[rVV10] Al2Ge (P63/mmc): lowest optical phonon at the zone centre (negative if imaginary) = 43.75 cm⁻¹
[PET-OMAD-S (machine-learned potential)] LaTa2Ru3 (P4/mmm): lowest optical phonon at the zone centre (negative if imaginary) = 52.38 cm⁻¹